Within r2SCAN meta-GGA, the (010) face of orthorhombic Ca3Pt4ZnAl6 (Immm) (remark: on the Ca3Zn side of (010), with the saddle 0.19 eV below the gas) is found to have a ΔE‡_diss from N2(g) (r²SCAN) of 0.00 eV.
Within r2SCAN+U, orthorhombic ScMoO4 (Pbcn) is found to have a calculated density of 4.92 g cm⁻³ and an energy above the convex hull of competing phases of 37 meV/atom.
Within HSE06 hybrid DFT, rhombohedral Ce2SiBr2 (R-3m) is found to have a calculated band gap of 0.7 eV.
Within r2SCAN meta-GGA, trigonal Sr3Ga3TaSi2O14 (P321) is found to have a formation energy per atom of -2.9 eV/atom.
Within r2SCAN meta-GGA, rhombohedral ZnTiN2 (R-3m) is found to have a shear modulus G of 85 GPa and a Young's modulus of elasticity of 227 GPa.
Within r2SCAN meta-GGA, tetragonal CuZn2AlO4 (I-42m) is found to have a calculated band gap of 0.0 eV.
Within the study of doping limits (r2SCAN, against HSE06's band edges), gamma-Mg2GeO4 is found to have an upper limit of the Fermi level under n-type doping, measured down from the CBM of 0.15 eV and a p-type Fermi-level pinning energy above the valence-band maximum of 1.40 eV.
The (101) face of tetragonal Ag2PdF4 (I4/mmm) was studied in r2SCAN+rVV10, where its electron affinity χ from a semilocal functional equals 4.51 eV and its semi-local DFT ionization potential (IP) equals 6.40 eV.
Within vdW-DF-cx, tetragonal Ta2Se (P4/nmm) is found to have a monolayer ionization potential of 3.83 eV, a vacuum level difference across the freestanding monolayer of 0.00 eV, a calculated band gap increase from bulk to freestanding monolayer of 0.00 eV, a total magnetic moment per area of an isolated single layer of 0 μB per nm² and an energy per unit area required to peel a layer from the bulk of 35.1 meV/Å^2.
Within r2SCAN meta-GGA, orthorhombic CaRhO3 (Cmcm) (remark: the magnetic order is undecided) is found to have a highest magnetic moment on any atom of 0.49 μ_B, a saturation magnetic polarisation Js of 0.21 T, an abs(P(EF)) of 100 % and an E(lowest non-FM order) − E(FM) of 2 meV per magnetic atom.
FeB4 (Pnnm) was studied in r2SCAN+rVV10, where its formation energy per atom equals -0.1 eV/atom.
In31CrO32 (I4mm) was studied in r2SCAN meta-GGA, where its shear modulus G equals 28 GPa and its Young's modulus of elasticity equals 77 GPa.
Within r2SCAN meta-GGA, orthorhombic LaCo2GeC (Cmcm) is found to have an average volume per atom of 15 Å³ per atom.
cubic Nb3Ni2Si (Fd-3m) was studied in r2SCAN meta-GGA, where its calculated density equals 8.12 g cm⁻³, its energy above the convex hull of competing phases equals 56 meV/atom, its cohesive energy of the solid equals 5.97 eV/atom and its electronic DOS g(EF) equals 0.71 per eV per atom.
cubic Sc3NbO (Pm-3m) was studied in r2SCAN meta-GGA, where its elongation of the equilibrium crystal shape equals 1, its flatness of the equilibrium crystal habit equals 1, its Wulff-shape surface energy Σγ_hkl A_hkl/ΣA_hkl equals 1.375 J/m^2 and its ΔEf (5 nm particle) equals -0.964 eV/atom.
Within RPBE, the (010) face of orthorhombic TaAuBe (Cmcm) (remark: on (010), nearest to Au) is found to have a DFT-RPBE H2 dissociation barrier starting from the gas-phase molecule of 0.40 eV.
Within r2SCAN+rVV10, the (100) face of tetragonal BiScO4 (I4_1md) is found to have a semi-local DFT ionization potential (IP) of 7.76 eV and an electron affinity χ from a semilocal functional of 7.32 eV.
Within r2SCAN+rVV10, tetragonal PtIn16Ga15Sb32 (I-4m2) is found to have a net spin moment of 0.0 μB/atom.
Within r2SCAN+rVV10, monoclinic Sr2FeSbO6 (C2/m) is found to have an electron DOS mass of 6.65 mₑ, a density of states effective mass of holes mdh of 2.06 mₑ, a smallest vertical gap to the next band up among states near the conduction band edge of 0.05 eV, a smallest principal value of the conduction-band effective mass tensor of 3.03 mₑ, an abs(Ec↑ − Ec↓) of 0.00 eV and an energy separation to the next conduction band at the CBM of 0.15 eV.
orthorhombic Y2AgTe (Cmcm) was studied in r2SCAN+rVV10, where its formation energy per atom equals -0.9 eV/atom.
Within RPBE, the (001) face of tetragonal Ta5Ge2As (I4/mcm) (slab: large) is found to have a RPBE ΔE_ads(*O) of -1.364 eV.
Within r2SCAN+rVV10, monoclinic LaBiO3 (C2/c) is found to have a formation energy per atom of -2.5 eV/atom.
Within HSE06 hybrid DFT, monoclinic InSb3Se6 (P2_1/m) is found to have a calculated smallest direct band-gap energy Eg,dir of 0.64 eV and a calculated fundamental gap including spin–orbit effects of 0.60 eV.
Within r2SCAN meta-GGA, rhombohedral LiNb4S8 (R3m) is found to have an average volume per atom of 19 Å³ per atom.